When tetragonal AlFe3Si2 (#123) is calculated with DFT-r2SCAN, the formation energy is -0.3 eV/atom.
We ran DFT-HSE06 on Cs2Pt(TeO3)Cl2 (P-1) and found that its calculated least direct gap is 3.18 eV.
We ran HSE06+D3 on tetragonal Ba8As2Se5 (#139) and found that its magnetic moment is 0.0 μB/atom.
When rhombohedral CuLiSi2B12 (#160) is calculated with DFT-HSE06, the calculated band gap is 1.9 eV.